First-principles data

* Sc2CoGe3 (space group Cm): r2SCAN average Bader charge of Sc 1.51 e, average Bader charge of Co -0.73 e, average Bader charge of Ge -0.76 e
* Na3LaY2Te6 (space group C2/m): r²SCAN+rVV10 average Bader charge of Na 0.86 e, average Bader charge of La 1.75 e, average Bader charge of Y 1.88 e, average Bader charge of Te -1.35 e
* C20H14ClN (space group P-1): r²SCAN+rVV10 average Bader charge of C 0.04 e, average Bader charge of H 0.06 e, average Bader charge of N -1.28 e, average Bader charge of Cl -0.28 e
* Zr2ZnAs (space group Amm2): r2SCAN average Bader charge of Zr 1.30 e, average Bader charge of Zn -0.98 e, average Bader charge of As -1.63 e
* SrSi2B2O8 (space group Pnma): r2SCAN average Bader charge of Sr 1.70 e, average Bader charge of Si 3.34 e, average Bader charge of B 2.46 e, average Bader charge of O -1.66 e
* Tl3V2Br9 (space group P63/mmc): r²SCAN+U+rVV10 average Bader charge of Tl 0.75 e, average Bader charge of V 1.61 e, average Bader charge of Br -0.61 e
* CaLaIrCu (space group Amm2): r2SCAN average Bader charge of Ca 1.33 e, average Bader charge of La 1.28 e, average Bader charge of Ir -1.78 e, average Bader charge of Cu -0.83 e
* CaPdGaSn (space group R3m): r2SCAN average Bader charge of Ca 1.40 e, average Bader charge of Pd -1.07 e, average Bader charge of Ga -0.08 e, average Bader charge of Sn -0.25 e
* Sr2CaRuO6 (space group P21/c): r2SCAN average Bader charge of Sr 1.63 e, average Bader charge of Ca 1.55 e, average Bader charge of Ru 2.27 e, average Bader charge of O -1.18 e
* Y3In5O12 (space group Ia-3d): r2SCAN average Bader charge of Y 2.30 e, average Bader charge of In 1.86 e, average Bader charge of O -1.35 e
* Rh2InSn2 (space group Pmmn): r2SCAN average Bader charge of Rh -0.82 e, average Bader charge of In 0.63 e, average Bader charge of Sn 0.51 e
* V3Ni4P4 (space group Pm): r2SCAN average Bader charge of V 1.22 e, average Bader charge of Ni -0.05 e, average Bader charge of P -0.86 e
* Sr2CoPdO6 (space group P-1): r²SCAN+U average Bader charge of Sr 1.65 e, average Bader charge of Co 1.69 e, average Bader charge of Pd 1.45 e, average Bader charge of O -1.07 e
* Cs2Pu3O8(SeO3)2 (space group P-1): r²SCAN+U average Bader charge of Cs 0.92 e, average Bader charge of Pu 2.76 e, average Bader charge of Se 2.06 e, average Bader charge of O -1.02 e
* ErMoB4 (space group Pbam): r2SCAN average Bader charge of Er 1.70 e, average Bader charge of Mo 0.74 e, average Bader charge of B -0.61 e
* infinite-layer SrCuO2 (space group P4/mmm): r2SCAN average Bader charge of Sr 1.58 e, average Bader charge of Cu 0.99 e, average Bader charge of O -1.28 e
* Rb3Pb2CeSe6 (space group C2/m): r²SCAN+rVV10 average Bader charge of Rb 0.79 e, average Bader charge of Pb 0.99 e, average Bader charge of Ce 1.86 e, average Bader charge of Se -1.03 e
* Ti4TaPd3 (space group Pmmm): r2SCAN average Bader charge of Ti 1.21 e, average Bader charge of Ta -0.74 e, average Bader charge of Pd -1.36 e
* Tl2ZnGeCl6 (space group R-3): r²SCAN+rVV10 average Bader charge of Tl 0.79 e, average Bader charge of Zn 1.23 e, average Bader charge of Ge 1.22 e, average Bader charge of Cl -0.67 e
* LaZrSn (space group P4/nmm): r2SCAN average Bader charge of La 1.28 e, average Bader charge of Zr 0.67 e, average Bader charge of Sn -1.95 e
* Ra2YCr3O8 (space group P4/mmm): r²SCAN+U average Bader charge of Ra 1.59 e, average Bader charge of Y 2.24 e, average Bader charge of Cr 1.80 e, average Bader charge of O -1.35 e
* CrRh2 (space group P63/mmc): r2SCAN average Bader charge of Cr 0.75 e, average Bader charge of Rh -0.38 e
* Rh3In4 (space group R-3m): r2SCAN average Bader charge of Rh -0.78 e, average Bader charge of In 0.58 e
* La2CoCrO6 (space group P21/c): r²SCAN+U average Bader charge of La 2.15 e, average Bader charge of Co 1.56 e, average Bader charge of Cr 1.85 e, average Bader charge of O -1.28 e
* La2MgPd4Sn3 (space group P-4m2): r2SCAN average Bader charge of La 1.58 e, average Bader charge of Mg 1.49 e, average Bader charge of Pd -1.16 e, average Bader charge of Sn -0.01 e
* Ca2NiRuSn4 (space group Amm2): r2SCAN average Bader charge of Ca 1.36 e, average Bader charge of Ni -0.70 e, average Bader charge of Ru -1.07 e, average Bader charge of Sn -0.24 e
* Rb2CdPu3O12 (space group P-1): r²SCAN+U average Bader charge of Rb 0.93 e, average Bader charge of Cd 1.44 e, average Bader charge of Pu 2.77 e, average Bader charge of O -0.97 e
* Tl4PbTe3 (space group I4/mcm): r²SCAN+rVV10 average Bader charge of Tl 0.38 e, average Bader charge of Pb 0.73 e, average Bader charge of Te -0.76 e
* Y2PdCu (space group P21/m): r2SCAN average Bader charge of Y 1.58 e, average Bader charge of Pd -1.86 e, average Bader charge of Cu -1.30 e
* La2Pd4Zn3Ge (space group P-4m2): r2SCAN average Bader charge of La 1.62 e, average Bader charge of Pd -0.87 e, average Bader charge of Zn 0.14 e, average Bader charge of Ge -0.17 e
* YPt3Ga6 (space group P21/m): r2SCAN average Bader charge of Y 1.74 e, average Bader charge of Pt -1.40 e, average Bader charge of Ga 0.41 e
* Sn2SeS3 (space group R-3m): r²SCAN+rVV10 average Bader charge of Sn 1.61 e, average Bader charge of Se -0.67 e, average Bader charge of S -0.85 e